Computed values

Within PET-OMat-S (machine-learned potential), Sn2C (space group Fm-3m) is found to have a formation energy of 1.30 eV per atom.
Within B1WC, ZrRhSb (space group F-43m) is found to have a theoretical band gap of 1.89 eV.